Computed values

tBuCOOH adsorbed on bare Mo(110), molecularly adsorbed at 0.89 per nm² / r²SCAN+rVV10 / shortest O-Mo bond length between adsorbate and surface 2.15 angstrom / shortest C-Mo bond length between adsorbate and surface 2.17 angstrom / largest C-O bond length change, adsorbed minus free molecule 0.238 angstrom
Hf(OiPr)4 adsorbed on bare β-Mo2N(001), molecularly adsorbed at 0.69 per nm² / r²SCAN+rVV10 (remark: the surface is metastable, as it has a lower form) / shortest O-Mo bond length between adsorbate and surface 2.15 angstrom / largest Hf-O bond length change, adsorbed minus free molecule 0.157 angstrom / largest C-H bond length change, adsorbed minus free molecule 0.016 angstrom / largest C-O bond length change, adsorbed minus free molecule 0.014 angstrom